DFT results

- AuPt3 [Pmmm]: r²SCAN average DOS within approximately ±0.2 eV of the Fermi level 1.294 states/eV per atom, average band velocity magnitude at EF 3.327 10⁵ m/s, directionally averaged bare plasma frequency 6.248 eV, directionally averaged resistivity–mean free path product 6.465 10⁻¹⁶ Ω m²
- HfTi2SiC4 [P3m1]: PET-OMat-S+D3(BJ) (machine-learned potential) ΔEf -0.15 eV/atom
- rhombohedral Sr2MgN6C6O6 [R-3, rhombohedral]: HSE06 average volume per atom 10.7 Å³/atom
- rhombohedral CaMgSbI [R-3m, rhombohedral]: HSE06+D3 lowest zone-centre optic mode frequency (negative when imaginary) 33.69 cm⁻¹
- NiAs-type titanium arsenide: PBEsol average DOS within approximately ±0.2 eV of the Fermi level 0.794 states/eV per atom, average band velocity magnitude at EF 3.036 10⁵ m/s, directionally averaged bare plasma frequency 3.413 eV, ωp (basal plane) 2.968 eV, ħω_p,c 4.161 eV, directionally averaged resistivity–mean free path product 13.35 10⁻¹⁶ Ω m²
- orthorhombic Sc4In2AsTe [Cmmm, orthorhombic]: r²SCAN average volume per atom 24.3 Å³/atom
- cubic TaRuFeZn [F-43m, cubic]: HISS (remark: doubtful: the result may have an error that comes from the set-up or the analysis) lowest zone-centre optic mode frequency (negative when imaginary) -191.3 cm⁻¹
- K3Sc2AlSb3H3 [R3]: PBEsol effective mass of electrons 1.01 mₑ
- orthorhombic Ag2SiS2Te [Imm2, orthorhombic]: PBEsol ΔEf -0.26 eV/atom
- VFe2 [Immm]: LDA (remark: doubtful) magnetic moment 1.08 μ_B/atom
- tetragonal CdNbIr2 [P4/mmm, tetragonal]: HSE06 elastic-constant Debye temperature TD 287.6 K
- rhombohedral LaAgZn2 [R-3m, rhombohedral]: PET-OMat-S (machine-learned potential) (remark: doubtful: it relaxed to a cell whose proportions differ from the given one's by over 8%) bulk modulus K 53 GPa
- Ta2CuCS2 [P3m1]: TM average volume per atom 14.4 Å³/atom
- Mg2NiAl3 [P63/mmc]: EAM (force field) (remark: without LO-TO splitting) highest phonon wavenumber at q = 0 (without LO–TO splitting) 369 cm⁻¹
- HfTi2Te6 [P-31m], -3% biaxial strain in the (0001) plane, other dimensions held: rVV10 average DOS within approximately ±0.2 eV of the Fermi level 0.499 states/eV per atom, avg. in-plane stress (+ = tension) -3.191 GPa
- monoclinic ordered Ta0.5Nb0.5As2 [Cm, monoclinic], -1.5% uniaxial strain along [001]: HISS+SOC energy relative to the unstrained structure 3.606 meV per atom, uniaxial normal stress (compression negative) -4.386 GPa
- monoclinic ordered Rb0.25K0.25Na0.5Mg0.25Zn0.75P [Cm, monoclinic]: r²SCAN (remark: doubtful) directional harmonic mean hole mass ⟨1/mh*⟩⁻¹ 0.561 mₑ
- orthorhombic Cu2CdGeS2Se2 [Fmm2, orthorhombic]: PET-MAD-S 1.6 (machine-learned potential) average volume per atom 21.4 Å³/atom
- stannite-type CuMn2InSe4 [I-42m, tetragonal], -0.75% biaxial strain in the (001) plane: SevenNet-0 (machine-learned potential) lowest zone-centre optic mode frequency (negative when imaginary) 49.76 cm⁻¹
- Rb2GeAs2 [Ibam]: r²SCAN directional harmonic mean hole mass ⟨1/mh*⟩⁻¹ 0.963 mₑ
- orthorhombic La4RuZn [Cmmm, orthorhombic]: PET-OMat-S (machine-learned potential) average volume per atom 35.7 Å³/atom
- cubic VRu2Si [Fm-3m, cubic], at 10 GPa: LDA (remark: not the ground state; without LO-TO splitting) highest phonon wavenumber at q = 0 (without LO–TO splitting) 332 cm⁻¹
- orthorhombic Ba3SrBi2O [Immm, orthorhombic]: PBEsol+D3 ΔEf -1.66 eV/atom
- TiMo2Al2 [P4/mbm]: LDA ΔEf -0.21 eV/atom